With DD-PBE0 on HSE06 geometries, we obtain for an indium–vacancy defect pair (In_Zn–V_Zn) in ZnO (zinc oxide) (charge +1, spin 1, about Cs symmetry, nucleus: Zn with 4 O at 1.94 to 2.00 Å, 2.0 Å from the atom with the most spin, mean of 2 alike, the higher in isotropic coupling's size of 2 such) (remark: the isotropic part lacks core polarization) a ⁶⁷Zn Fermi contact parameter a of -9.86 MHz and a b(⁶⁷Zn) (hyperfine convention A∥ = a + 2b) of -1.00 MHz.
Calculations on zinc on the gallium site (Zn_Ga) in InGaZnO4 (indium gallium zinc oxide) in P2/m, #10 (Ga and Zn ordered in rows, charge 0, spin 1/2, about Cs symmetry, nucleus: Zn with 4 O at 1.94 to 1.98 Å, part of the defect, 2.52 Å from the atom with the most spin) with DD-PBE0 on HSE06 geometries (remark: the isotropic part lacks core polarization) yield a ⁶⁷Zn Fermi contact parameter a of -20.2 MHz and a b(⁶⁷Zn) (hyperfine convention A∥ = a + 2b) of 2.23 MHz.
With PBEsol on HSE06 geometries, we obtain for an aluminum–zinc defect pair (Al_Si–Zn_Si) in Si (charge 0, spin 1/2, about Cs symmetry, nucleus: Zn with 3 Si at 2.32 to 2.39 Å and 1 Al at 2.88 Å, part of the defect, 2.39 Å from the atom with the most spin) (remark: the cell is far too small for this state; the isotropic part lacks core polarization) a ⁶⁷Zn Fermi contact parameter a of -3.81 MHz and a b(⁶⁷Zn) (hyperfine convention A∥ = a + 2b) of 5.33 MHz.